| Compound | Case | Functional | Remark | Conduction band edge at a fraction 0.53 of the path from Γ to K with respect to the vacuum level above the slab [eV] | Wavefunction weight on layer 1 from the bottom at the conduction band edge Ec [%] | Wavefunction weight on layer 2 from the bottom at the conduction band edge Ec [%] | Wavefunction weight on layer 3 from the bottom at the conduction band edge Ec [%] | Wavefunction weight on layer 4 from the bottom at the conduction band edge Ec [%] | Wavefunction weight on layer 5 from the bottom at the conduction band edge Ec [%] |
|---|---|---|---|---|---|---|---|---|---|
| 5-layer stack of WS2 in AbA BcB CaC AcA BaB stacking | sites lettered from the bottom, anions in capitals | rev-vdW-DF2 with spin-orbit coupling | not checked against measurements | -4.361 | 34 | 40 | 21 | 4 | 1 |